DFT results

r2SCAN+rVV10 gives orthorhombic LuAcS3 [Pnma] (remark: the crystal is unstable) an energy to give off solid S of 3.50 eV per atom.
r2SCAN gives CuScS2 [P3m1] an energy to give off solid S of 0.96 eV per atom and a mass that the first step gives off as S of 9.3 %.
r2SCAN gives chalcopyrite CuGaS2 [I-42d] an energy to give off solid S of 1.25 eV per atom and a mass that the first step gives off as S of 21.7 %.